Computed values

Task: estimate the r2SCAN+rVV10//rev-vdW-DF2 result for Rh$_{4}$Al$_{13}$ (space group C2/m).
Answer: ΔH$_{f}$(298 K), harmonic approximation -0.636 eV atom⁻¹

Q: What does RPBE//rev-vdW-DF2 give for 3C-carborundum (remark: not checked against measurements)?
A: The ΔH$_{f}$(298 K), harmonic approximation is -0.188 eV atom⁻¹.

Task: estimate the rev-vdW-DF2 result for α-aluminum(III) oxide (space group R$\bar{3}$c) (remark: not checked against measurements).
Answer: ΔH$_{f}$(298 K) from Al(s) and O$_{2}$(g, 1 bar), harmonic approximation -3.187 eV atom⁻¹

Q: What does RPBE//rev-vdW-DF2 give for Ni12P5 (space group I4/m) (remark: not checked against measurements; has imaginary modes)?
A: The ΔH$_{f}$(298 K) from Ni(s) and P(s, black), harmonic approximation is -0.461 eV atom⁻¹.

Q: What does optB88-vdW//rev-vdW-DF2 give for molybdenum(III) fluoride (space group R$\bar{3}$c) (remark: not checked against measurements; has imaginary modes; open d shells are described poorly without a U)?
A: The ΔH$_{f}$(298 K) from Mo(s) and F$_{2}$(g, 1 bar), harmonic approximation is -2.384 eV atom⁻¹.

Task: estimate the rev-vdW-DF2 result for Ta3B2 (space group P4/mbm) (remark: not checked against measurements).
Answer: ΔH$_{f}$(298 K), harmonic approximation -0.691 eV atom⁻¹

Q: What does rev-vdW-DF2 give for shcherbinaite (divanadium pentoxide) (remark: not checked against measurements; has imaginary modes)?
A: The ΔH$_{f}$(298 K) from V(s) and O$_{2}$(g, 1 bar), harmonic approximation is -2.376 eV atom⁻¹.

Q: What does optB88-vdW//rev-vdW-DF2 give for tetragonal palladous oxide (remark: not checked against measurements; counts from a falsely ferromagnetic state of an element)?
A: The ΔH$_{f}$(298 K) from Pd(s) and O$_{2}$(g, 1 bar), harmonic approximation is -0.610 eV atom⁻¹.